Calculated properties

1. IrCl3 adsorbed on CO-precovered Ir(111) with 7.8 CO per nm², supercell area of 1.03 nm²: r²SCAN+rVV10//rev-vdW-DF2 (remark: the same calculation in rev-vdW-DF2 missed its lab check on clean surfaces; the layer rearranges into a higher form than its reference, and a lower one may exist; it may split as it lands) adsorption energy penalty vs. the clean surface (positive = weaker binding) 1.19 eV
2. H(ads) on Ru(10-15) precovered by 1,3-cyclohexadiene at 1.8 molecules per nm², 1.69 nm² cell, chd: 1,3-cyclohexadiene: rev-vdW-DF2 (remark: this method missed its lab check on clean surfaces; the clean surface's cell may differ in width) adsorption energy penalty vs. the clean surface (positive = weaker binding) 0.00 eV
3. (CH3)3CNH2 adsorbed on Mo(110) precovered with 2.3 acac per nm², 1.75 nm² cell, acac: acetylacetonate: r²SCAN+rVV10//rev-vdW-DF2 (remark: the same calculation in rev-vdW-DF2 missed its lab check on clean surfaces; the layer has a lower arrangement that the search missed; the clean surface's cell may differ in width) adsorption energy penalty vs. the clean surface (positive = weaker binding) 0.42 eV